Calculated properties

## Fe<sub>4</sub>Pd<sub>5</sub>Ag (P4/mmm)
r2SCAN meta-GGA results
resistivity times mean free path along worst axis: 14.3 ×10⁻¹⁶ Ω m²
spin polarisation of current: 49 %

## SrAgSCl (R-3m)
r2SCAN+rVV10 results
electrons per atom (filled shells, Ag 4d): 9.9
band centre from the valence band top (filled shells, Ag 4d): -2.98 eV
electrons per atom (filled shells, S 3p): 5.2
band centre from the valence band top (filled shells, S 3p): -2.22 eV
electrons per atom (filled shells, Cl 3p): 5.8
band centre from the valence band top (filled shells, Cl 3p): -3.02 eV

## MnAmOTe<sub>2</sub> (C2/m)
r2SCAN meta-GGA results
elastic constant (C46): 3.4 GPa

## Sr<sub>6</sub>MgAl (I4/mmm)
r2SCAN meta-GGA results
mean Bader basin volume (Sr): 39.8 Å³
mean Bader basin volume (Mg): 55.8 Å³
mean Bader basin volume (Al): 62.2 Å³

## CsKMgH<sub>4</sub> (Cmcm)
r2SCAN shifted to the HSE06 gap results
refractive index at long wavelengths: 1.76
electronic permittivity: 3.09
refractive index at 589 nm: 1.81
birefringence at long wavelengths: 0.006
birefringence at 589 nm: 0.007
Abbe number: 21

## Ti<sub>3</sub>TaMn<sub>2</sub> (P4/mmm)
r2SCAN meta-GGA results
mean Bader charge (Ti): 1.08 e
mean Bader charge (Ta): -0.75 e
mean Bader charge (Mn): -1.25 e

## Ba<sub>2</sub>SiS (Cmcm)
r2SCAN+rVV10 results
reflectance (450 nm): 31 %
reflectance (550 nm): 28 %
reflectance (633 nm): 27 %
reflectance (650 nm): 28 %

## ScHfCo2Al4 (Amm2)
r2SCAN meta-GGA results
electrons per atom (filled shells, Al 3p): 2.4
band centre from the Fermi level (filled shells, Al 3p): -3.13 eV

## La3Ga4Ge2 (C2/m)
r2SCAN meta-GGA results
nearest neighbours (Ga–Ga): 2.45 Å
nearest neighbours (Ga–Ge): 2.49 Å
nearest neighbours (La–Ga): 3.16 Å

## MgAg<sub>4</sub>Sn (C2/m)
r2SCAN meta-GGA results
resistivity times mean free path along worst axis: 15.0 ×10⁻¹⁶ Ω m²

## LiAuF<sub>4</sub> (C2/c)
r2SCAN meta-GGA results
electrons per atom (filled shells, Au 5d): 8.6
band centre from the valence band top (filled shells, Au 5d): -2.68 eV
electrons per atom (filled shells, F 2p): 5.6
band centre from the valence band top (filled shells, F 2p): -2.87 eV

## Sr<sub>2</sub>MgHfS<sub>5</sub> (Cmc2<sub>1</sub>)
r2SCAN shifted to the HSE06 gap results
computed onset above band gap: 0.36 eV
onset of direct absorption at 10 per μm: 3.82 eV
direct absorption at 589 nm: 0.00 per μm
efficiency of an ideal solar cell 0.5 μm thick by direct absorption: 8.4 %

## ordered ScGa<sub>1.5</sub>Al<sub>0.5</sub> (P6<sub>3</sub>/mmc)
r2SCAN meta-GGA results
field gradient's asymmetry (Al): 0.00
quadrupole coupling size (Al): 6.37 MHz
highest NQR line (Al): 1.91 MHz

## Y<sub>2</sub>Pt<sub>4</sub>Zn<sub>3</sub>Ga (P-4m2)
r2SCAN meta-GGA results
shear modulus: 25.2 GPa
Young's modulus: 71.2 GPa
Poisson ratio: 0.41
density: 11.2 g/cm³
hydrostatic bulk modulus: 133 GPa
universal anisotropy index: 1.0

## Cs4CaBr6 (R-3c)
r2SCAN+rVV10 results
electron effective mass: 0.41 electron masses

## Nb<sub>3</sub>MoRu (Cmcm)
r2SCAN meta-GGA results
quadrupole coupling size (Ru): 16.9 MHz
highest NQR line (Ru): 4.58 MHz

## K<sub>2</sub>TiOSe<sub>2</sub> (C2/m)
HSE06 hybrid DFT results
computed band gap: 3.0 eV

## La<sub>2</sub>MoC<sub>2</sub> (Pnma)
r2SCAN meta-GGA results
mean Bader basin volume (La): 22.6 Å³
mean Bader basin volume (Mo): 20.5 Å³
mean Bader basin volume (C): 16.9 Å³

## Ca<sub>2</sub>AuZn<sub>4</sub>Si<sub>3</sub> (P-4m2)
r2SCAN meta-GGA results
states at the Fermi level: 0.23 per eV per atom

## Zr<sub>4</sub>CoCu (P4/mcc)
r2SCAN meta-GGA results
field gradient Vzz (Zr): 7.22 ×10²¹ V/m²
field gradient's asymmetry (Zr): 0.93
quadrupole coupling size (Zr): 30.7 MHz
highest NQR line (Zr): 8.22 MHz
field gradient Vzz (Co): -2.51 ×10²¹ V/m²
field gradient's asymmetry (Co): 0.00

## Bi<sub>7</sub>Ti<sub>4</sub>TaO<sub>21</sub> (C2)
r2SCAN shifted to the HSE06 gap results
refractive index at 589 nm (along b): 2.42
refractive index at 589 nm (nearly perpendicular to the bc plane): 2.42
refractive index at 589 nm (at 4° from c): 2.47

## CdSeO<sub>3</sub> (P2<sub>1</sub>/c)
r2SCAN meta-GGA results
electron density of states mass: 1.9 m_e
effective density of conduction states at 300 K: 6.5e+19 per cm³
distance to the next conduction band: 0.04 eV
hole mass: 4.7 m_e
hole density of states mass: 4.6 m_e
effective density of valence states at 300 K: 2.5e+20 per cm³

## La6PdGe2 (P-62m)
r2SCAN meta-GGA results
states at the Fermi level: 0.96 per eV per atom

## Ni2FeGeO6 (P1)
r2SCAN+U results
electrons per atom (filled shells, Ni 3d): 8.1
band centre from the valence band top (filled shells, Ni 3d): -3.08 eV
electrons per atom (filled shells, Fe 3d): 5.6
band centre from the valence band top (filled shells, Fe 3d): -6.07 eV
electrons per atom (filled shells, Ge 4s): 0.6
band centre from the valence band top (filled shells, Ge 4s): -8.05 eV